| formula | symmetry | case | functional | remark | result |
|---|---|---|---|---|---|
| monoclinic ZrO2 | P21/c | Ga on Zr's site next to Ta on Zr's site, charge -1, spin 1/2, about C1 symmetry, nucleus: Zr with 7 O at 2.06 to 2.33 Å, 3.27 Å from the atom with the most spin | hybrid DFT (HSE06) | not checked against measurements | quadrupolar coupling constant of ⁹¹Zr 20.8 MHz; EFG asymmetry parameter η 0.80 |
| HfZrO4 | Pc | Sc on Hf's site, polar orthorhombic phase, Hf and Zr in alternate (001) planes, charge 0, spin 1/2, about C1 symmetry, nucleus: Zr with 7 O at 2.02 to 2.27 Å, 2.27 Å from the atom with the most spin | hybrid DFT (HSE06) | a lower, rearranged state exists | quadrupolar coupling constant of ⁹¹Zr -35.0 MHz; EFG asymmetry parameter η 0.30; spin density integrated over the atom's Voronoi cell -0.010 electrons; integrated s spin density inside the atomic PAW sphere -0.002 electrons; d contribution to the site's PAW-sphere spin magnetisation -0.007 electrons |